Simulation summary

* chalcopyrite MgSnAs2: DFT (PBE) me* 0.06 m_e
* ordered Cd0.25Hg0.25Zn0.5S (space group P3m1, No. 156), at 6 GPa: DFT (PBE) a 3.882 Å, unit-cell edge length c 13.08 Å, mass density 5.564 g/cm^3, ⟨dNN⟩ 2.367 Å, shortest center-to-vertex distance in the Zn coordination polyhedron 2.288 Å, longest Zn bond length in the first coordination shell 2.348 Å
* BiSbS3 (space group C2/m): MACE-MPA-0 (machine-learned potential) (remark: doubtful: it includes the strain energy of another functional's geometry) E_f -0.23 eV per atom
* ordered Sc0.75Ga0.25N (space group R-3m, No. 166), +2.25% uniaxial strain along [11-20]: DFT (PBEsol) unit-cell edge length c 60.33 Å, mass density 4.974 g/cm^3, ⟨dNN⟩ 2.167 Å, shortest center-to-vertex distance in the Sc coordination polyhedron 2.193 Å, longest Sc bond length in the first coordination shell 2.252 Å, average lateral strain -0.501 %
* ordered Hf0.5Zr0.5As2 (space group Pmn21, No. 31), +3% biaxial strain in the (100) plane: revPBE electronic density of states near the Fermi level (within about 0.4 eV) 0.179 states/eV per atom, elastic strain energy 21.28 meV per atom, average in-plane stress (tensile positive) 5.510 GPa
* Cr3Mn3Pt2 (space group P-6m2, No. 187), on the lattice of Mo3Mn3Pt2: DFT (PBEsol) (remark: doubtful) ⟨dNN⟩ 2.474 Å, ⟨dNN⟩ (Cr site, 12-fold coordination) 2.659 Å
* PbSiCSn (space group P3m1, No. 156): rev-vdW-DF2 electronic density of states near the Fermi level (within about 0.4 eV) 0.355 states/eV per atom
* ordered Zr0.25Ti0.75O2 (space group P-4m2, No. 115): hybrid DFT (HSE06) computed lowest direct bandgap 3.651 eV